First-principles data

HfNbCSn (P-3m1), neutral C vacancy (next to 6 Hf), 32-atom cell by DFT-PBEsol → D(E) averaged from about 0.4 eV below to about 0.4 eV above EF 0.452 states/eV per atom